Simulation summary

With PET-MAD-S 1.6 (machine-learned potential), we obtain for WO3 in Pm-3m a total energy with respect to the Pbcm structure of 40.21 meV atom⁻¹.